Simulation summary

* near-interfacial O_i defect in a heterostructure of a-Al2O3 on bixbyite In2O3(001), in a-Al2O3 2.7 Å from interface 2, nearest neighbours 1 Al + 1 In + 1 O when q = +2, 2 Al + 2 In when q = -2: r2SCAN (remark: one site in one model; a metastable level in HSE06; the defect moves or rebonds away from this site; not converged with the cell's size; its depth differs with its charge; the same calculation in HSE06 missed its lab check) thermodynamic charge transition level ε(0/-1) above the valence-band maximum of bixbyite In2O3 1.63 eV